First-principles data

## zincblende gallium(III) arsenide (F-43m), Sn dopant on an As site (Sn<sub>As</sub>), charge 0, spin 1/2, about C1 symmetry, nucleus: As with 4 Ga at 2.43 to 2.46 Å, 4.09 Å from the atom with the most spin
hybrid DFT (HSE06) results
remark: probably depends on the cell's size; sensitive to the k-mesh
C<sub>Q</sub>(⁷⁵As): 9.86 MHz
quadrupole asymmetry parameter: 0.75
integrated spin magnetization in the atom's Voronoi volume: 0.027 electrons
p-orbital spin population in the atom's PAW sphere: 0.015 electrons
d-projected spin magnetization within the atom's PAW sphere: 0.001 electrons